First-principles data

| Formula | Symmetry | System | Theory | Calculated maximum bandgap in the neighbourhood of the Fermi energy [eV] | Calculated highest occupied to lowest unoccupied eigenvalue gap [eV] |
|---|---|---|---|---|---|
| tetragonal AsB<sub>5</sub>N<sub>2</sub>P<sub>2</sub> | #119 | selenium substitutional on phosphorus (SeP), x_Se = 25% | r2SCAN | 0.362 | 0.000 |